First-principles data

## ScGaTe3 (scandium gallium telluride) (Cmc21, orthorhombic)
rev-vdW-DF2 results
formation energy: -0.75 eV per atom

## hexagonal alpha-aluminum sulfide, spin polarisation off
DFT-r2SCAN results
formation energy: -1.24 eV per atom
lab value: Al2S3 (P61): formation enthalpy = -172.9 kcal/mol (298 K, combustion microbomb calorimetry)

## Li4SrP2 (lithium strontium phosphide) (R-3m, rhombohedral)
r2SCAN+rVV10 results
formation energy: -0.96 eV per atom

## intermetallic Ca2Ag2Hg (C2/m, monoclinic)
r2SCAN+rVV10 results
formation energy: -0.38 eV per atom

## Pb3SnTe4 (lead tin telluride) (P4/mmm, tetragonal)
r2SCAN+rVV10 results
formation energy: -0.43 eV per atom

## Ac4Ir2I (R-3m)
r2SCAN+D4 results
formation energy: -0.95 eV per atom

## intermetallic PrCoAl4 (Pmma, orthorhombic)
DFT-r2SCAN results
formation energy: -0.50 eV per atom

## VSe2I2 (C2/m, monoclinic)
r2SCAN+D4 results
formation energy: -0.51 eV per atom